Computed values

We ran DFT-r2SCAN on HfZrPd₄ intermetallic in F4̄3m, cubic (constrained to the HfZrNi₄ lattice) and found that its mean distance to the nearest neighbour is 2.576 Å and its mean distance from the Pd site to its 6 nearest neighbours is 2.436 Å. We ran DFT-r2SCAN on LiK₂BiCl₆ (lithium potassium bismuth chloride) in R3, rhombohedral (constrained to the LiAg₂BiCl₆ lattice) and found that its mean distance to the nearest neighbour is 2.548 Å and its mean distance from the K site to its 6 nearest neighbours is 3.113 Å.